Calculated properties

According to scalar-relativistic r2SCAN, the isolated neutral Si–Zr diatomic system (lowest-lying electronic state obtained) has an E_HOMO at R = 0.2 Å of -2.73 eV, an E_HOMO at R = 0.25 Å of -5.93 eV, an E_HOMO at R = 0.3 Å of -5.18 eV, an E_HOMO at R = 0.35 Å of -4.52 eV, an E_HOMO at R = 0.4 Å of -3.96 eV and an E_HOMO at R = 0.45 Å of -3.32 eV.